## CeIrSn3 [I4mm, #107]
DFT-PBEsol results
ΔEf: -0.5 eV/atom

## WCo7 [Fm-3m], -1% biaxial strain in the (001) plane
DFT-PBEsol results
volumetric mass density: 11.47 g/cc
mean nearest-neighbour (NN) spacing: 2.461 Å
minimum distance from W to its nearest neighbors: 2.461 Å
distance from W to its farthest first-shell neighbor: 2.490 Å
strain component in the direction normal to (001): 1.290 %

## Ir2GaB2 [I4/mmm, #139]
SCAN results
remark: doubtful: it includes the strain energy of another functional's geometry
ΔEf: -0.3 eV/atom

## Ti2Co2Al [Immm, #71]
RPA@r²SCAN results
ΔEf: -0.4 eV/atom

## Pb4GeSe3Te2 [R-3m]
PBE0 results
calculated min. direct gap: 1.222 eV

## chalcopyrite AgAlS2, +4.5% shear strain between [110] and [001]
GLLB-SC results
remark: doubtful
hole effective mass mh* harmonically averaged over directions: 0.956 mₑ

## NiPtCu12 [P-1, #2]
DFT-PBEsol results
V/N: 12 Å^3/atom

## GeH3BrClF [Pnma, #62]
HSE06+D3(BJ) results
remark: doubtful: it includes the strain energy of another functional's geometry
ΔEf: -0.4 eV/atom